Simulation summary

Within TASK, a Ge dangling bond (backed by three O) near the interface of GeO2 on Ge(001) (3.6 Å into the amorphous GeO2 from interface 2) (remark: one site in one model; shallow levels aren't counted) is found to have a stable defect charge at EF − EV = 0, with EV that of Ge of 0.00 e and a q at EF = E_CBM of Ge of -1 e.